Calculated properties

a-Ta3N5, reaction Ta-N + H2 → Ta-H + H-N of one molecule with one Ta-N bond, at one 2.15 Å bond picked as typical, with the attacked Ta bonded to 6 N, and the leaving N to 4 Ta at angles of 77°, 103° and 163° to the bond
functional: r²SCAN on r²SCAN+rVV10 geometries
remark: barely checked against measurements; a learned potential made the glass; probably about 0.2 eV too low, to judge by coupled cluster on molecules; the search is unsure in glasses with a metal; the attacked bond doesn't fully break
transition-state energy relative to the gas-phase molecule and pristine glass: 1.89 eV

amorphous Si2N2O with 1.7 NH2, 3.4 OH and 3.4 NH per nm², etch step (*N)(*O)2SiF + HCl(g) → (*N)(*O)SiClF + *OH (HCl breaking the Si-O back bond), at the Si that starts bonded to F at 1.59, O at 1.62, O at 1.62 and N at 1.70 Å, whose 1.62 Å bond breaks, 1.18 nm² cell
functional: HSE06-D3(BJ)//r²SCAN+rVV10
remark: r2SCAN+rVV10 missed its lab check on barriers; its edge-sharing tetrahedra may be unusually reactive; one patch of a glass that a learned potential made; one site of one small amorphous model; the surface is metastable, as it has a lower form
E_TS (relative to separated reactants): 0.61 eV
E_a,rev: 0.43 eV